1. triclinic BaSn$_{2}$Te$_{3}$ (space group P$\bar{1}$), (010) slab, 14.0 Å film: r2SCAN (remark: doubtful: it includes the strain energy of another functional's geometry) surface energy per unit area 0.19 J/m²
2. tetragonal TbAgTe$_{2}$ (space group P$\bar{4}$2$_{1}$m), (100) slab, 3.5 Å film: MACE-MPA-0 (machine-learned potential) (remark: not the ground state) surface energy per unit area 0.46 J/m²
3. Pt6Cu5Al (space group Cmmm), (010) surface, 17.6 Å film: r²SCAN+SOC (remark: doubtful: it includes the strain energy of another functional's geometry) surface energy per unit area 1.99 J/m²
4. SrAuAs (space group I41md), (110) surface, 6.2 Å film: HSE03 (remark: doubtful: it includes the strain energy of another functional's geometry) surface energy per unit area 0.56 J/m²
5. orthorhombic CrGa$_{2}$Sb$_{2}$ (space group Ibam), (010) slab, 5.8 Å film: PET-OMat-S (machine-learned potential) surface energy per unit area 0.15 J/m²
6. orthorhombic MnAu$_{2}$Sn$_{6}$ (space group Immm), (001) slab, 21.4 Å film: optB88-vdW (remark: doubtful: it includes the strain energy of another functional's geometry) surface energy per unit area 0.58 J/m²
7. L12 titanium trialuminide (space group Pm$\bar{3}$m), (111) slab, 9.1 Å film: LDA (VWN) (remark: doubtful: it includes the strain energy of another functional's geometry) surface energy per unit area 1.25 J/m²
8. orthorhombic Pd$_{2}$NiTe$_{2}$ (space group Ibam), (010) slab, 5.6 Å film: MACE-MPA-0 (machine-learned potential) surface energy per unit area 0.20 J/m²
9. Pd4Al (space group P213), (001) surface, 9.9 Å film: LDA (remark: doubtful: it includes the strain energy of another functional's geometry) surface energy per unit area 2.14 J/m²
10. Ti3Pt2NiGe3 (space group P3m1), (11-20) surface, 6.2 Å film: r2SCAN surface energy per unit area 2.17 J/m²
11. orthorhombic Cd$_{2}$ZnSeTe$_{2}$ (space group Cmc2$_{1}$), (010) slab, 11.4 Å film: WC (remark: doubtful: it includes the strain energy of another functional's geometry) surface energy per unit area 0.30 J/m²
12. CrRuIrGa (space group F-43m), (110) surface, 8.4 Å film: r2SCAN (remark: not the ground state; doubtful) surface energy per unit area 2.42 J/m²
13. hexagonal La$_{2}$CuZnSi$_{2}$ (space group P$\bar{6}$m2), (11$\bar{2}$0) slab, 4.2 Å film: PBEsol surface energy per unit area 1.36 J/m²
14. orthorhombic BiAsS$_{3}$ (space group Pnma), (010) slab, 3.8 Å film: PET-OMat-S (machine-learned potential) surface energy per unit area 0.07 J/m²
15. Ti2TaMo2 (space group R-3m), (0001) surface, 13.9 Å film: EAM (force field) surface energy per unit area 1.72 J/m²
16. orthorhombic V$_{2}$Ni$_{3}$ (space group Cmcm), (100) slab, 12.6 Å film: r²SCAN+rVV10 (remark: doubtful: it includes the strain energy of another functional's geometry) surface energy per unit area 3.09 J/m²